Calculated properties

Task: estimate the HSE result for monoclinic Al₃SbP₂ in #9.
Answer: theoretical bandgap energy 1.79 eV